BeCd₂HgS₄ in I-42m by PET-OMat-S (machine-learned potential) -> minimum optical phonon frequency ω_min at the Γ point (imaginary modes negative) 49.26 1/cm
Hf₃ZrC₂S₂ in P-6m2, P-6m2 ordering, 20% unlike pairs by PBEsol -> E_f -1.5 eV atom⁻¹
Ta₈W in I4/mmm, shear strain of +3.6% between the [100] and [001] directions by r2SCAN -> mean nearest-neighbour (NN) spacing 2.788 Å, minimum distance from Ta to its nearest neighbors 2.773 Å, longest Ta bond length in the first coordination shell 3.333 Å
GePb8C3 in P3m1, +0.5% biaxial strain in the (0001) plane by r²SCAN+rVV10 -> lattice constant a 3.640 Å, c-axis lattice parameter 27.48 Å, density 9.303 g/cm^3, mean nearest-neighbour (NN) spacing 2.448 Å, minimum distance from C to its nearest neighbors 1.848 Å, longest C bond length in the first coordination shell 2.286 Å
SrCaSSe in R3m by PBEsol -> calculated minimum direct band gap 2.701 eV
RbPtO₆I in P312 by r2SCAN -> calculated band gap 2.5 eV
CoNi3SiGe in P-6m2 by r2SCAN -> volume 11 Å3/atom
PbSnSe₃ in P4/mbm by AM05 -> E_f -0.2 eV atom⁻¹
NbMoN2 in P-3m1 by PBEsol -> mean density of states in a window of roughly ±0.2 eV centred on EF 0.388 states/eV per atom, average Fermi velocity 6.119 10⁵ m/s
Zr₃ReAl₃Si₂ in P-62m, under uniaxial strain of +1% in the [0001] direction by r2SCAN -> mean lateral strain ε_lat -0.313 %
Zn₈AlGa in C2/m, biaxial ε∥ = -1.5%, (001) plane by r²SCAN-L -> mean density of states in a window of roughly ±0.2 eV centred on EF 0.301 states/eV per atom
La₄Cu₄O₄SSe₃ in P4mm, under uniaxial strain of -0.8% in the [110] direction by GW (G₀W₀@HSE06) -> calculated band gap 2.8 eV